Computed values

According to HSE06, VNa2CsS4 (I-42m) has a computed VBM–CBM gap of 2.45 eV.